{"formula": "Co8Si", "sg": "I4/mmm, #139", "xc": "DFT-r2SCAN", "V/N [A^3/atom]": 11}
{"formula": "CuZn2Al", "sg": "Pmm2, #25", "xc": "DFT-r2SCAN", "V/N [A^3/atom]": 14}
{"formula": "HgBe3I6", "sg": "R-3, #148", "case": "(11-20) facet", "xc": "r²SCAN+rVV10", "CO adsorption energy with the functional used in this calculation [eV]": -0.74, "adsorbate bond length d(CO) [angstrom]": 1.124}
{"formula": "MnZn15Ge16As24P8", "sg": "P1, #1", "xc": "DFT-r2SCAN", "mass density [g cm⁻³]": 5.03, "energy relative to the most stable decomposition products [meV per atom]": 10, "cohesive energy of the solid [eV atom⁻¹]": 3.10, "DOS(EF) [per eV per atom]": 0.00}